Simulation summary

In$_{3}$PAs$_{2}$ (I-4m2) | r²SCAN+rVV10 (remark: doubtful: it includes the strain energy of another functional's geometry) | configurational energy (C2221 ordering taken as zero): 1.720 meV per atom